When magnesium- and titanium-codoped wurtzite AlN, with 8.33% and 8.33% of cation sites occupied, respectively ((0001)-oriented film at -1% biaxial strain, single Al₄₀Mg₄Ti₄N₄₈ special quasirandom structure, monodomain) is calculated with r²SCAN+rVV10 (remark: this method missed its lab check), the piezoelectric constant d33,f of a clamped film (along its normal) is 4.69 pm/V.
When the reaction Mg(acac)2* → Mg vacancy + Mg(acac)2(g) at a top Mg atom (originally bonded to 5 Cl) on (101̄4) facet of MgCl₂ (cell area 1.56 nm²) is calculated with ωB97M-V//r²SCAN+rVV10 (remark: not checked against measurements), the desorption energy of the etch product is 2.76 eV.